Calculated properties

Formula  Symmetry  Functional  net magnetization [Bohr magnetons per atom]
monoclinic Mn-Au-Cu compound MnAu$_{8}$Cu$_{2}$  C2/m  DFT-r2SCAN  0.40